{"formula": "MgHgCdTe₃", "sg": "P3m1, no. 156", "xc": "DFT-r2SCAN", "ΔHf [eV atom⁻¹]": -0.60}
{"formula": "Cs2SnBrI3", "sg": "I4mm", "xc": "DFT-HSE06", "ΔHf [eV atom⁻¹]": -1.33}
{"formula": "PtNiF₂", "sg": "R3̄m, no. 166", "case": "+3.6% biaxial strain in the (0001) plane, other dimensions held", "xc": "rev-vdW-DF2", "calculated Eg [eV]": 0.00}
{"formula": "Ga₄Al₂PSb₅", "sg": "P3m1, no. 156", "case": "+1.5% uniaxial strain along [1-100]", "xc": "HSEsol", "calculated minimum direct band gap [eV]": 0.287}
{"formula": "Ag₄Mg₅In", "sg": "P4/mmm, no. 123", "xc": "SCAN+rVV10", "mean density of states in a window of roughly ±0.2 eV centred on EF [states/eV per atom]": 0.263}
{"formula": "NbTiN", "sg": "P4/nmm, no. 129", "xc": "MACE-MPA-0 (machine-learned potential)", "Voigt–Reuss–Hill shear modulus [GPa]": 97.40, "Young's modulus (Voigt–Reuss–Hill average) [GPa]": 251.9, "single-crystal elastic constant C11 [GPa]": 326.7, "single-crystal elastic constant C12 [GPa]": 182.9, "single-crystal elastic constant C13 [GPa]": 115.4, "single-crystal elastic constant C33 [GPa]": 349.7}
{"formula": "SrBaO4", "sg": "C2/m", "xc": "DFT-PBEsol", "static εr": 15.5}
{"formula": "YAl₂B₅N₈", "sg": "P3m1, no. 156", "xc": "r2SCAN+D3(BJ)", "V/N [Å³/atom]": 11.0}
{"formula": "Na₂ZnBr₄", "sg": "Cmmm, no. 65", "xc": "DFT-HSE06", "calculated minimum direct band gap [eV]": 4.507}
{"formula": "ordered In₀.₅Sc₀.₅N", "sg": "Pmc2₁, no. 26", "xc": "DFT-r2SCAN", "mass density [g/cm3]": 5.193, "nearest-neighbor distance averaged over all atoms [angstrom]": 2.119, "unit-cell edge length a [angstrom]": 3.555, "unit-cell edge length b [angstrom]": 6.128, "c [angstrom]": 5.514, "mean bond length between the Sc site and its 4 nearest neighbours [angstrom]": 2.108}
{"formula": "FeAlGe", "sg": "P4₂/mmc, no. 131", "xc": "WC", "mean density of states in a window of roughly ±0.2 eV centred on EF [states/eV per atom]": 0.633}
{"formula": "MnFe₃PtNi₃", "sg": "Cm, no. 8", "xc": "N12", "remark": "not the ground state", "total magnetic moment per atom [μB/atom]": 1.44}
{"formula": "NbCo2Al5", "sg": "I4/mmm", "xc": "PET-OMat-S (machine-learned potential)", "Voigt–Reuss–Hill shear modulus [GPa]": 84.36, "Young's modulus (Voigt–Reuss–Hill average) [GPa]": 209.7, "single-crystal elastic constant C11 [GPa]": 234.6, "single-crystal elastic constant C12 [GPa]": 76.90, "single-crystal elastic constant C13 [GPa]": 101.8, "single-crystal elastic constant C33 [GPa]": 193.9}
{"formula": "9R-BaSiO₃", "xc": "DFT-r2SCAN", "orientationally averaged effective hole mass (harmonic average) [mₑ]": 1.899}
{"formula": "CaAl₂", "sg": "R3̄m, no. 166", "xc": "PET-MAD-S 1.6 (machine-learned potential)", "remark": "doubtful: it relaxed to a cell whose proportions differ from the given one's by over 8%; without LO-TO splitting", "highest Γ-point phonon frequency [cm-1]": 303}
{"formula": "Zr₂Co₂Ag", "sg": "P4/mbm, no. 127", "xc": "DFT-r2SCAN", "ΔHf [eV atom⁻¹]": -0.13}